We ran DFT (r2SCAN) on Fe2MoAl (Fm-3m) and found that its B0 is 158 GPa.